First-principles data

| Crystal | Symmetry | System | Theory | Remark | Result | measured |
|---|---|---|---|---|---|---|
| Sn₂GeC | Pmm2 | - | PBEsol | - | density 6.344 g/cm³; mean distance to the nearest neighbour 2.233 Å; lattice constant a 3.297 Å; lattice constant b 4.280 Å; lattice constant c 5.974 Å; mean distance from the C site to its 4 nearest neighbours 2.148 Å | - |
| ordered HgSe₀.₅Te₀.₅ | P3m1 | - | PBE | - | density 7.440 g/cm³; mean distance to the nearest neighbour 2.759 Å; lattice constant a 4.572 Å; lattice constant c 7.493 Å; mean distance from the Hg site to its 4 nearest neighbours 2.805 Å | - |
| ordered Pt₂Ge₀.₅Sn₀.₅ | P-6m2 | - | r²SCAN | - | density 16.48 g/cm³; mean distance to the nearest neighbour 2.654 Å; lattice constant a 4.470 Å; lattice constant c 5.657 Å; mean distance from the Sn site to its 3 nearest neighbours 2.581 Å | - |
| GaIn₂As₃ | Cmcm | - | PBEsol | - | density 5.718 g/cm³; mean distance to the nearest neighbour 2.580 Å; lattice constant a 4.360 Å; lattice constant b 24.56 Å; lattice constant c 5.686 Å; mean distance from the As site to its 3 nearest neighbours 2.629 Å | - |
| FeNi2Sn3 | Cmmm | - | PBEsol | - | density 8.776 g/cm³; mean distance to the nearest neighbour 2.563 Å; lattice constant a 5.100 Å; lattice constant b 9.282 Å; lattice constant c 4.233 Å; mean distance from the Ni site to its 10 nearest neighbours 2.611 Å | - |
| Ni | Fm-3m | - | PBE | doubtful | density 8.942 g/cm³ | density 8906 kg/m³ (293 K, 99.9% pure) |
| ZnNi₂O₄ | Imma | - | PBEsol | - | density 6.024 g/cm³; mean distance to the nearest neighbour 1.918 Å; lattice constant a 5.717 Å; lattice constant b 5.763 Å; lattice constant c 8.258 Å; mean distance from the Ni site to its 6 nearest neighbours 1.938 Å | - |
| HfNbTi₂O₈ | P-4m2 | - | PBE | - | density 6.454 g/cm³; mean distance to the nearest neighbour 1.972 Å; lattice constant a 3.493 Å; lattice constant c 10.44 Å; mean distance from the Nb site to its 4 nearest neighbours 1.959 Å | - |
| MnCoF₂Cl₂ | Cmmm | - | PBE | - | density 3.749 g/cm³; mean distance to the nearest neighbour 2.233 Å; lattice constant a 6.867 Å; lattice constant b 8.354 Å; lattice constant c 3.439 Å; mean distance from the Mn site to its 2 nearest neighbours 2.147 Å | - |
| ordered ZnS₀.₅Se₀.₅ | P3m1 | P3m1 order with 12% unlike pairs | PBE | - | density 4.590 g/cm³; mean distance to the nearest neighbour 2.403 Å; lattice constant a 3.951 Å; lattice constant c 25.88 Å | - |
| ordered W₀.₂₅Mo₀.₇₅S₂ | P-6m2 | - | rev-vdW-DF2 | - | density 5.636 g/cm³; mean distance to the nearest neighbour 2.411 Å; lattice constant a 3.168 Å; lattice constant c 24.69 Å; mean distance from the S site to its 3 nearest neighbours 2.411 Å | - |
| La₂NiSnO₆ | P4/mmm | - | PBEsol | - | density 7.353 g/cm³; mean distance to the nearest neighbour 2.100 Å; lattice constant a 3.941 Å; lattice constant c 8.013 Å; mean distance from the Sn site to its 6 nearest neighbours 1.993 Å | - |
| AgNbS₃ | R3 | R3 order with 75% unlike pairs | PBEsol | - | density 4.940 g/cm³; mean distance to the nearest neighbour 2.367 Å | - |
| BaLa₂HfO₆ | P2₁/c | - | LDA | - | density 7.339 g/cm³; mean distance to the nearest neighbour 2.164 Å; lattice constant a 5.788 Å; lattice constant b 6.288 Å; lattice constant c 10.28 Å; β of the conventional cell 123.5 ° | - |
| Ge₃Zr₂TiO₉ | Amm2 | - | PBEsol | - | density 4.938 g/cm³; mean distance to the nearest neighbour 1.910 Å; lattice constant a 3.913 Å; lattice constant b 5.669 Å; lattice constant c 17.95 Å; mean distance from the Ge site to its first shell of neighbours 2.265 Å | - |
| Hf₂ZrGeO₈ | Pmm2 | - | PBE | - | density 8.027 g/cm³; mean distance to the nearest neighbour 2.011 Å; lattice constant a 3.532 Å; lattice constant b 3.545 Å; lattice constant c 10.72 Å; mean distance from the Ge site to its 4 nearest neighbours 1.972 Å | - |
| Mg₃Zn₄O₇ | R3m | R3m order with 14% unlike pairs | PBE | - | density 4.300 g/cm³; mean distance to the nearest neighbour 1.997 Å; lattice constant a 3.268 Å; lattice constant c 55.93 Å | - |
| Sr₃Zr₂RuO₉ | P4/mmm | - | r²SCAN | - | density 5.618 g/cm³; mean distance to the nearest neighbour 2.185 Å; lattice constant a 4.085 Å; lattice constant c 12.23 Å; mean distance from the Zr site to its 6 nearest neighbours 2.055 Å | - |
| CuPt-ordered GaAs₀.₅Sb₀.₅ | R3m | - | PBEsol | - | density 5.452 g/cm³; mean distance to the nearest neighbour 2.503 Å; lattice constant a 4.166 Å; mean distance from the Ga site to its 4 nearest neighbours 2.554 Å | - |
| LuGa₂AlO₆ | R3 | - | PBE | - | density 6.923 g/cm³; mean distance to the nearest neighbour 1.950 Å; lattice constant a 5.135 Å; lattice constant c 13.78 Å; mean distance from the Lu site to its 6 nearest neighbours 2.222 Å | - |
| Ag₂In₂SeTe₃ | Pm | Pm order with 58% unlike pairs | PBEsol | - | density 5.963 g/cm³; mean distance to the nearest neighbour 2.674 Å; lattice constant a 7.694 Å; lattice constant b 8.989 Å; lattice constant c 7.741 Å; β of the conventional cell 109.3 ° | - |
| Pb₂ZrHfO₆ | Pmm2 | - | PBEsol | - | density 9.114 g/cm³; mean distance to the nearest neighbour 2.131 Å; lattice constant a 4.107 Å; lattice constant b 8.219 Å; lattice constant c 4.210 Å; mean distance from the Hf site to its 5 nearest neighbours 2.049 Å | - |
| MoSeTe | P6₃mc | - | PBE+D3(BJ) | - | density 7.683 g/cm³; mean distance to the nearest neighbour 2.596 Å | - |
| CoPtAl₂ | P4/mmm | - | PBE | - | density 9.651 g/cm³; mean distance to the nearest neighbour 2.601 Å; lattice constant a 3.974 Å; lattice constant c 3.356 Å; mean distance from the Pt site to its 8 nearest neighbours 2.601 Å | - |
| NaZnBO3 | C2/c | - | r²SCAN | - | density 4.060 g/cm³; mean distance to the nearest neighbour 1.681 Å; lattice constant a 5.021 Å; lattice constant b 8.818 Å; lattice constant c 5.581 Å; β of the conventional cell 103.0 ° | - |
| CdCl2 | P-4m2 | - | PBE+D3(BJ) | - | density 3.572 g/cm³; mean distance to the nearest neighbour 2.496 Å; lattice constant a 4.048 Å; shortest distance from Cd to another atom 2.496 Å | CdCl2 (R-3m): density 4.08 g/cm³ |
| HfMoN₂ | P-3m1 | - | PBE | - | density 11.38 g/cm³; mean distance to the nearest neighbour 2.231 Å; lattice constant a 2.963 Å; lattice constant c 5.805 Å; mean distance from the Hf site to its 6 nearest neighbours 2.268 Å | - |
| Re₃MoO₁₂ | P4/mmm | - | r²SCAN | - | density 6.551 g/cm³; mean distance to the nearest neighbour 1.876 Å; lattice constant a 7.545 Å; lattice constant c 3.769 Å; mean distance from the Re site to its 6 nearest neighbours 1.881 Å | - |
| Cr₄MoN₅ | R-3m | - | PBE | - | density 6.735 g/cm³; mean distance to the nearest neighbour 2.079 Å; lattice constant a 2.945 Å; lattice constant c 36.82 Å; mean distance from the Cr site to its 6 nearest neighbours 2.079 Å | - |
| Sr₂TiNbO₆ | P4/mmm | - | PBE | - | density 5.321 g/cm³; mean distance to the nearest neighbour 2.149 Å; lattice constant a 4.006 Å; lattice constant c 8.013 Å; mean distance from the Ti site to its 5 nearest neighbours 2.000 Å | - |
| RuCoSi₂ | P4/mmm | - | PBE | - | density 7.652 g/cm³; mean distance to the nearest neighbour 2.456 Å; lattice constant a 2.902 Å; lattice constant c 5.569 Å; mean distance from the Ru site to its 14 nearest neighbours 2.674 Å | - |
| PbSnC₂ | P3m1 | - | PBEsol | - | density 8.520 g/cm³; mean distance to the nearest neighbour 2.209 Å; lattice constant a 3.636 Å; lattice constant c 11.92 Å; mean distance from the Sn site to its 4 nearest neighbours 2.202 Å | - |